{"compound": "Cd3MgSe7Zn3", "space_group": "R3m", "system": "(0001) plane strained biaxially by +4.5%", "method": "PET-OMat-S (machine-learned potential)", "atomic volume [Å^3/atom]": 28.3}
{"compound": "Ti3AlN", "space_group": "Pm-3m", "system": "-0.75% biaxial strain in the (001) plane", "method": "GGA-PBE", "atomic volume [Å^3/atom]": 14.1}